First-principles data

## iridium(IV) selenide (IrSe2) (Pnma, no. 62)
DFT (r2SCAN) results
elastic stiffness constant C44: 48.6 GPa
elastic stiffness constant C55: 75.5 GPa
elastic stiffness constant C66: 63.5 GPa